Computed values

Np2NSb (R-3m); HSE06; near-Fermi-level density of states (DOS, window half-width ≈ 0.2 eV): 0.384 states/eV per atom; near-EF spin polarization: 8.07 %; largest single-site spin moment (m_max): 3.311 Bohr magnetons
SrLaGa2 (P21/m), (010) surface, 10.8 Å film; rMS-RPBEl; work function: 2.72 eV
NaRhF6 (Fm-3m), (001) surface, 4.2 Å film; PBEsol; near-Fermi-level density of states (DOS, window half-width ≈ 0.2 eV): 0.919 states/eV per atom; near-EF spin polarization: -99.97 %; largest single-site spin moment (m_max): 1.021 Bohr magnetons
Ba4SrIn6 (P-6m2), neutral In vacancy (10-fold site), 33-atom cell; PBEsol; near-Fermi-level density of states (DOS, window half-width ≈ 0.4 eV): 0.714 states/eV per atom
CsGdSe2 (R-3m); PBEsol; atomic volume: 31.9 Å^3/atom
Rh3Y2Si (R-3m), neutral silicon-site vacancy, 24-atom host supercell; r2SCAN; average outward movement of the atoms coordinating the defect site: 0.049 Å; maximum change in position of a host atom: 0.097 Å
RuSnSe (P21/c); PBEsol (remark: without LO-TO splitting); highest-frequency Γ mode without LO–TO splitting: 282 1/cm
Lu2Sn2O7 (Fd-3m), Ca substituting for Lu, 1 in 8; HSE03; theoretical largest energy gap near the Fermi level: 4.147 eV; theoretical occupied-unoccupied gap: 0.000 eV
Bi2TiZr6 (P31m), neutral bismuth-site vacancy, 27-atom host supercell; LDA; near-Fermi-level density of states (DOS, window half-width ≈ 0.4 eV): 0.976 states/eV per atom
AuAg2K3As2 (C2/m); PBEsol+D3; mh* (harmonic average over directions): 0.330 m_0; mixing enthalpy with respect to R-3m K3Au3As2 and R-3m K3Ag3As2: -6.038 meV atom⁻¹
InGa4PSb4 (R3m); r2SCAN+SOC; near-Fermi-level density of states (DOS, window half-width ≈ 0.4 eV): 0.050 states/eV per atom
LaRh6Se8 (R-3), N substituting for Se (3-fold site), 1 in 16; r2SCAN-L; near-Fermi-level density of states (DOS, window half-width ≈ 0.4 eV): 0.472 states/eV per atom
Mo3TiS6Se2 (Pmm2), neutral sulfur-site vacancy (next to 2 Mo and 1 Ti), relative to the pure elements, supercell of 24 atoms; HSE06+D3(BJ) (remark: doubtful: it includes the strain energy of another functional's geometry); formation energy E_f: 2.86 eV
TaZrSi (P4/nmm), (100) surface plane, film 3.8 angstroms in thickness; HSE06; work function: 3.67 eV
hexagonal zinc metatitanate, iridium replacing titanium, 1/8 substitution; r2SCAN+D3(BJ)-ATM; substitution energy E_sub: 8.44 eV
Zn2ScLa (P4/mmm), (110) surface plane, film 9.7 angstroms in thickness; r2SCAN+SOC; work function: 3.31 eV